Calculated properties

[GGA-PBEsol] Sc4SeS3 (space group P63/mmc), neutral Sc vacancy (next to 3 S and 3 Se), 48-atom cell: density of states within about 0.4 eV of the Fermi level = 0.428 states/eV per atom
[GGA-PBEsol] Mn2FeGeN (space group I4/mcm), Si substituting for Ge, 1 in 8: lattice constant a = 5.190 Å, lattice constant c = 7.464 Å, mean distance from the doped site to its 8 nearest neighbours = 2.447 Å, change in volume per atom = -0.559 %